{"formula": "trigonal GaAl5N5P", "sg": "#156", "case": "+3% biaxial strain in the (0001) plane, other dimensions held", "xc": "r2SCAN", "density of states N(E) averaged over approximately E_F ± 0.4 eV [states/eV per atom]": 0.034, "strain energy [meV/atom]": 23.43, "average in-plane normal stress (+ tensile, − compressive) [GPa]": 10.63}
{"formula": "MgCu2In2S5", "sg": "Cm", "xc": "HSE06", "unit cell dimension a [angstrom]": 20.57, "lattice constant b [angstrom]": 3.970, "c lattice constant [angstrom]": 5.541, "ρ [g cm⁻³]": 4.123, "mean NN distance [angstrom]": 2.372, "conventional-cell β [degrees]": 105.6}
{"formula": "orthorhombic H2HgNCl", "sg": "#51", "case": "+0.5% uniaxial strain along [010]", "xc": "rVV10", "calculated band gap [eV]": 2.27}
{"formula": "In3SbP2As2", "sg": "Amm2", "case": "on the lattice of In3GaP2As2", "xc": "AM05", "density of states N(E) averaged over approximately E_F ± 0.2 eV [states/eV per atom]": 0.247}
{"formula": "monoclinic Pb5S3Te2", "sg": "#12", "xc": "SevenNet-l3i5 (machine-learned potential)", "bulk modulus B [GPa]": 43}
{"formula": "tetragonal HfCu2Zn", "sg": "#123", "case": "on the lattice of HfIr2Zn", "xc": "LDA", "remark": "doubtful", "Fermi velocity averaged over the Fermi surface [10⁵ m/s]": 3.524}
{"formula": "V2CrFe", "sg": "C2", "xc": "MACE-MPA-0 (machine-learned potential)", "volume per atom [Å3/atom]": 12.3}
{"formula": "rhombohedral NbMoCN", "sg": "#160", "xc": "TPSS", "density of states N(E) averaged over approximately E_F ± 0.2 eV [states/eV per atom]": 0.426, "Fermi velocity averaged over the Fermi surface [10⁵ m/s]": 4.829}
{"formula": "orthorhombic Sr2Ga3Ge", "sg": "#25", "xc": "HSE06", "ΔE_f [eV per atom]": -0.57}
{"formula": "NaLi2AuI4", "sg": "I-42m", "xc": "WC", "volume per atom [Å3/atom]": 34.9}
{"formula": "trigonal GeSi2", "sg": "#164", "case": "-1.5% biaxial strain in the (0001) plane", "xc": "PBEsol", "strain energy [meV/atom]": 6.296, "average in-plane normal stress (+ tensile, − compressive) [GPa]": -3.236}
{"formula": "TiRuPdPt", "sg": "Pmmm", "xc": "MACE-MPA-0 (machine-learned potential)", "ΔE_f [eV per atom]": -0.58}
{"formula": "tetragonal MgWRh2", "sg": "#123", "case": "+3% biaxial strain in the (100) plane", "xc": "HSE06", "volume per atom [Å3/atom]": 15.3}
{"formula": "Ta2MnVPt4", "sg": "Cmmm", "xc": "HISS", "density of states N(E) averaged over approximately E_F ± 0.2 eV [states/eV per atom]": 0.326, "spin polarisation in the vicinity of the Fermi level [%]": -20.37, "highest spin moment of any atom [μ_B]": 4.190}
{"formula": "monoclinic Pb4Se3Te", "sg": "#12", "xc": "r2SCAN", "volume per atom [Å3/atom]": 30.7}
{"formula": "Li5AuO4", "sg": "C2/m", "xc": "r2SCAN+D3(BJ)", "remark": "doubtful: it includes the strain energy of another functional's geometry", "ΔE_f [eV per atom]": -1.71}